Simulation summary

- bond scission in Si3H8* yielding SiH3SiHSiH3* + H* on TiSi2(111) (Strukturbericht C54, Si-terminated, 8.8 preadsorbed Si* per nm²), 1.36 nm² surface supercell: harmonic transition-state theory on RPBE//rev-vdW-DF2 (remark: the reactant is unbound in this method, so this means little) log10 of the forward rate constant in s⁻¹ at 200 °C 3.3, log10 of the forward rate constant in s⁻¹ at 300 °C 4.8, log10 of the forward rate constant in s⁻¹ at 400 °C 5.9
- MoO2Br2(ads) → MoO2Br(ads) + Br(ads) on Mo(110) at a Br precoverage of 3.6 nm⁻², 1.12 nm² surface supercell: harmonic transition-state theory on optB88-vdW//rev-vdW-DF2 (remark: the same calculation in rev-vdW-DF2 missed its lab check on clean surfaces' barriers; the layer rearranges into a higher form than its reference, and a lower one may exist; it may split as it lands; the saddle has no imaginary mode on a rigid slab; may be too fast, as any rise to the separated fragments isn't counted) log10 of the forward rate constant in s⁻¹ at 200 °C 9.6, log10 of the forward rate constant in s⁻¹ at 300 °C 10.1, log10 of the forward rate constant in s⁻¹ at 400 °C 10.5